PBEsol predicts that a Mo substitutional on Ga (Mo_Ga) in hexagonal GaN (charge state +3) (remark: from a small supercell, whose images affect the defect strongly) has an on-site force constant of Mo (softest direction) of 38.1 eV/Å², an on-site force constant of Mo (intermediate direction) of 41.4 eV/Å² and an on-site force constant of Mo (stiffest direction) of 41.4 eV/Å².
PBEsol predicts that Mo on C's site in 4H-SiC in P63mc (4H polytype, hexagonal (h) C site, neutral, Mo relaxed off the site, like an interstitial beside a vacancy) (remark: from a small supercell, whose images affect the defect strongly) has an on-site force constant of Mo (softest direction) of 19.3 eV/Å², an on-site force constant of Mo (intermediate direction) of 30.8 eV/Å² and an on-site force constant of Mo (stiffest direction) of 38.0 eV/Å².
PBEsol predicts that Mo on Ga's site in zinc-blende GaAs in F-43m (charge +1, 2 unpaired electrons) (remark: from a small supercell, whose images affect the defect strongly) has an on-site force constant of Mo (in any direction) of 15.2 eV/Å².
r2SCAN predicts that Mo on Si's site in diamond cubic Si in Fd-3m (neutral, 2 unpaired electrons) has an on-site force constant of Mo (in any direction) of 13.7 eV/Å².